{"compound": "TaNbS4", "space_group": "P-3m1", "system": "-1.2% strain applied along the [1-100] axis", "method": "PBE+D3(BJ)", "computed band gap [eV]": 0.00}
{"compound": "CaIn2ZrO6", "space_group": "R32", "method": "HSE06@PBE", "computed band gap [eV]": 4.16}
{"compound": "InGaAl2Se6", "space_group": "R3", "method": "HSE06@PBE", "computed band gap [eV]": 0.96}
{"compound": "GeSnS3Se", "space_group": "P3m1", "system": "ε_biax = -4.5% in the (0001) plane", "method": "PBE+D3(BJ)", "computed band gap [eV]": 0.00}
{"compound": "Y2CdSe4", "space_group": "P3m1", "method": "revTPSS", "computed band gap [eV]": 0.66}
{"compound": "CdHgS2", "space_group": "P-4m2", "system": "in the unit cell of CdHgSe2", "method": "PBE0", "computed band gap [eV]": 1.42}
{"compound": "TiTaGe2Si2", "space_group": "F222", "system": "+1.5% shear strain between [010] and [001]", "method": "r²SCAN", "computed band gap [eV]": 0.00}
{"compound": "Sc3Al2InN6", "space_group": "C2/m", "system": "in the unit cell of Sc3Al2GaN6", "method": "r²SCAN", "computed band gap [eV]": 1.18}
{"compound": "PtNi3Si4", "space_group": "Pm", "system": "+3% strain applied along the [010] axis", "method": "PBE", "computed band gap [eV]": 0.00}
{"compound": "hydrogen chloride", "space_group": "I4mm", "system": "external pressure of 3 GPa", "method": "GW (G₀W₀@LDA)", "computed band gap [eV]": 7.73}
{"compound": "GaBO2S", "space_group": "Ima2", "system": "strained +2.4% in shear between [010] and [001]", "method": "HSE06@PBE", "computed band gap [eV]": 2.72}
{"compound": "WMo3S8", "space_group": "Pmm2", "system": "strained +5.4% in shear between [100] and [010]", "method": "HSE06", "computed band gap [eV]": 1.33}